Simulation summary

HSE predicts that an O vacancy near the interface of ZrO$_{2}$/SiO$_{2}$ on Si(001) (a-SiO$_{2}$, 0.1 Å from interface 3, the 2nd SiO$_{2}$/ZrO$_{2}$ interface, site with 3 Zr neighbours) (remark: one site in one model) has a net spin magnetic moment in charge state +1 of 1 μ_B, a shortest Zr···Zr separation across the vacancy, charge state +1 of 3.24 Å and a Hirshfeld spin moment of the Zr atom carrying the most spin, charge state +1 of 0.54 μ_B.

HSE gives an O vacancy with added H and F near the a-HfO$_{2}$/a-SiO$_{2}$ interface (distance from interface 1 into the amorphous HfO$_{2}$: 0.3 Å) (remark: one site in one model) a net spin magnetic moment in charge state -1 of 1 μ_B and a Hirshfeld spin moment of the Hf atom carrying the most spin, charge state -1 of 0.36 μ_B.

HSE06+D3(BJ) gives an O vacancy near the interface of an amorphous SiO$_{2}$ layer on a MoS$_{2}$ monolayer (5.5 Å from interface 2 in a-SiO$_{2}$, coordinated by 2 Si) (remark: one site in one model) a net spin magnetic moment in charge state +1 of 1 μ_B, a shortest Si···Si separation across the vacancy, charge state +1 of 4.13 Å and a Hirshfeld spin moment of the Si atom carrying the most spin, charge state +1 of 0.67 μ_B.

HSE06+D3(BJ) predicts that an O vacancy with added H near the interface of amorphous HfO2 on monolayer WS2 (1.1 Å into the amorphous HfO2 from interface 1) (remark: one site in one model; the passivant doesn't stay bonded at the defect) has a net spin magnetic moment in charge state +3 of 0.00 μ_B, a d$_{min}$ of the H atom (bond to O, q = +3) of 1.006 Å and a partial charge of the hydrogen atom from intrinsic atomic orbitals, charge state +3 of 0.37 e.

HSE predicts that an As vacancy plus H close to the interface between Al$_{2}$O$_{3}$ and the cation-terminated (001) face of In$_{0.5}$Ga$_{0.5}$As (2.0 Å into the In$_{0.5}$Ga$_{0.5}$As from interface 1, its upper cation-terminated (001) face against Al$_{2}$O$_{3}$) (remark: one site in one model; the passivant doesn't stay bonded at the defect) has a net spin magnetic moment in charge state -1 of 1 μ_B, a d$_{min}$ of the H atom (bond to O, q = -1) of 0.974 Å, a partial charge of the hydrogen atom from intrinsic atomic orbitals, charge state -1 of 0.37 e and a Hirshfeld spin moment of the In atom carrying the most spin, charge state -1 of 0.26 μ_B.

HSE gives Zn_Si near the a-SiO$_{2}$/a-InGaZnO$_{4}$ interface (model 2) (1.6 Å from interface 2 in a-SiO$_{2}$, coordinated by 4 O) (remark: one site in one model) a net spin magnetic moment in charge state -2 of 0.00 μ_B, a d$_{min}$ of the Zn atom (bond to O, q = -2) of 1.837 Å and a partial charge of the zinc atom from intrinsic atomic orbitals, charge state -2 of 1.54 e.

HSE06-D3(BJ) on r2SCAN+rVV10 geometries predicts that one H atom on free-standing monolayer h-BN with a 21.8° tilt boundary of pentagons and heptagons, with B-B bonds (the relaxed defect's two sides differ, and one is called the upper, where it lands from below) has a net spin moment of 1 μ_B.

r²SCAN predicts that a-SiOₓ, x = 1.5, with a single Co interstitial (q = +1 e, averaged over the simulation cells) (remark: the glass is a bond-switching model) has a net spin moment at the migration saddle point of 1 μ_B, a d$_{NN}$(Co) at the migration transition state of 1.96 Å and a strain energy of the amorphous host at the migration saddle point of 1.78 eV.

HSE predicts that a Si vacancy with added 2 H near the interface of SiO$_{2}$ on Si$_{0.75}$Ge$_{0.25}$(001) strained to Si (Si$_{0.75}$Ge$_{0.25}$ side of interface 1, d = 0.9 Å) (remark: one site in one model) has a net spin magnetic moment in charge state 0 of 0.00 μ_B.

HSE06+D3(BJ) predicts that the hydrogen interstitial (H_i) in the vicinity of the monolayer WSe$_{2}$/a-HfO$_{2}$ interface (depth 0.4 Å in 1L-WSe$_{2}$ (from interface 2), 1 O neighbours at q = +1, 2 Hf neighbours at q = -1) (remark: one site in one model; its depth differs with its charge) has a net spin magnetic moment in charge state -1 of 0.00 μ_B, a d$_{min}$ of the H atom (bond to Hf, q = -1) of 2.042 Å and a partial charge of the hydrogen atom from intrinsic atomic orbitals, charge state -1 of -0.31 e.

HSE gives N_O defect near the interface between amorphous HfO$_{2}$ and the amorphous InGaZn$_{4}$O$_{7}$ beneath it (distance to interface 2 = 0.8 Å, in a-InGaZn$_{4}$O$_{7}$, nearest neighbors 1 × Hf, 1 × In, 2 × Zn) (remark: one site in one model) a net spin magnetic moment in charge state +1 of 0.00 μ_B, a d$_{min}$ of the N atom (bond to O, q = +1) of 1.471 Å and a partial charge of the nitrogen atom from intrinsic atomic orbitals, charge state +1 of -0.89 e.

HSE predicts that a complex of hydrogen with silicon-site phosphorus close to where HfO$_{2}$ meets (001)-oriented Si (top interface HfO$_{2}$/Si(001), no. 1, 3.1 Å on the Si side) (remark: one site in one model; its depth differs with its charge) has a net spin magnetic moment in charge state 0 of 0.00 μ_B.

HSE gives a Ge dangling bond (backed by three O) with P in place of the Ge near the interface of GeO2 on Ge(001) (3.6 Å into the amorphous GeO2 from interface 2) (remark: one site in one model) a net spin magnetic moment in charge state 0 of 0.00 μ_B, a d$_{min}$ of the P atom (bond to O, q = 0) of 1.610 Å and a partial charge of the phosphorus atom from intrinsic atomic orbitals, charge state 0 of 1.27 e.

HSE06-D3(BJ) on r2SCAN+rVV10 geometries gives free-standing graphene with a four-atom hole (one C and its three neighbours) whose 6 rim atoms each carry one H (sheet modelled with 74 atoms under periodic boundary conditions) a net spin moment of 2 μ_B.

HSE06-D3(BJ) on r2SCAN+rVV10 geometries predicts that one Ar atom on free-standing graphene with a four-atom hole (one C and its three neighbours) (at the transition state for passing through) has a net spin moment of 2 μ_B.

HSE gives an In vacancy near the interface of pseudomorphic In0.5Ga0.5As on InP(001) (5.1 Å into the In0.5Ga0.5As from interface 1, at a site bonded to 4 As) (remark: one site in one model) a net spin magnetic moment in charge state -1 of 2 μ_B, a shortest As···As separation across the vacancy, charge state -1 of 3.62 Å and a Hirshfeld spin moment of the As atom carrying the most spin, charge state -1 of 0.49 μ_B.